DFT results

Within DFT-HSE06, oxygen vacancy near the a-HfO₂/a-SiO₂ interface (model 2) (1.2 Å into the amorphous SiO2 from interface 1, total charge 0, reaction: Si-Si + H2 → Si-H + H-Si) (remark: one path at one site in one model; an end point may not be fully relaxed; may include a change elsewhere in the stack; not checked against measurements) is found to have a relative energy of the initial state (zero: separated neutral site and H₂ gas molecule) of -0.01 eV and a saddle-point energy relative to the neutral site and H₂ at infinite separation of 2.51 eV.